We ran PBE perturbation theory for the electronic part and Born charges, with r²SCAN-D4 force constants on TON-type SiO2 with 10 CF2 bridges and found that its ε_s is 3.85.